Calculated properties

[HSE] Sr3Zn (P4/mmm), biaxially strained by +3% in the (001) plane: computed band gap = 0.00 eV
[TPSS] NaP3O8 (C2/m): hole mass (harmonic mean over directions) = 1.728 m_e
[MACE-MPA-0 (machine-learned potential)] ScIrFeB2 (I-4m2): volume = 11.4 Å³ per atom
[r²SCAN-L] CaFe2C2 (I4/mmm), under 4 GPa: volume = 11.4 Å³ per atom
[optB88-vdW] Ba4O3 (R-3m), under 1 GPa: density of states within about 0.2 eV of the Fermi level = 0.356 states/eV per atom
[GGA-PBEsol] VWCN (P3m1), +1.6% strain applied along the [1-100] axis: density of states within about 0.2 eV of the Fermi level = 0.546 states/eV per atom, energy relative to the unstrained cell = 3.034 meV/atom, uniaxial stress, positive in tension = 6.233 GPa
[HSE12] C3H9IGe (P2_1/m): computed smallest direct gap = 5.509 eV
[SevenNet-0 (machine-learned potential)] Hf3Co2Ni3 (P-62m) (remark: doubtful: it relaxed to a cell whose proportions differ from the given one's by over 8%): shear modulus (Hill average) = 29.98 GPa, Young's modulus (Hill average) = 84.82 GPa, elastic constant C11 = 191.1 GPa, elastic constant C12 = 142.7 GPa, elastic constant C13 = 153.7 GPa, elastic constant C33 = 211.7 GPa